Computed values

amorphous form of InGaZnO4, O atom (bonded to 1 In, 2 Ga and 2 Zn at 1.95 to 2.52 Å), undefected host, quenched structure no. 6 by HSE06 on r2SCAN geometries (remark: such values missed their lab check; a learned potential made the glass) -> ¹⁷O NMR quadrupolar coupling parameter C_Q 1.57 MHz